{"compound": "Pb₂SSe", "space_group": "I4₁/amd", "system": "(110)-oriented surface, 4.2 Å thin film", "method": "LAK", "ionization energy [eV]": 4.90}